DFT results

orthorhombic TiHf2N3(001) surface (space group Immm, no. 71), 14.0 Å film; DFT-PBEsol; DOS near E_F (about ±0.2 eV): 0.514 states/eV per atom
V2RuFe (space group P4/mmm), (110) surface, 4.1 Å film; DFT-PBE (remark: doubtful); DOS near E_F (about ±0.2 eV): 0.831 states/eV per atom